First-principles data

- BaPtSi₃ (space group I4mm), (100) slab, 8.8 Å slab: MACE-MPA-0 (machine-learned potential) surface energy γ 0.79 J/m2